DFT results

Q: What does r²SCAN+rVV10 on rescaled PBEsol geometries give for decohesion at a (0001) layer of interstitial boron atoms in Co (cobalt) (P6$_3$/mmc) (1 B per 4 primitive in-plane unit cells (planar density 4.78 × 10¹⁴ cm⁻²), electrically neutral cell, fracture plane between layers initially 1.98 Å apart) (remark: not checked against measurements)?
A: The change in the work of rigid separation from the pure host value, per boron atom is 0.18 eV, the maximum traction under rigid separation (estimated at the PBEsol peak-traction opening) is 35.5 GPa and the relative shift of the maximum traction from the pure-crystal value, estimated at the opening of maximum traction in PBEsol is -3.6 %.